Calculated properties

formula, space group, functional, formation energy [eV per atom]
ErCuW2O8, P2/c, DFT (r2SCAN), -2.48
CsYTe2, R-3m, r2SCAN+rVV10, -1.67
NbMnCo3Si, R3m, DFT (r2SCAN), -0.34
Th2CoSi3, P6/mmm, DFT (r2SCAN), -0.79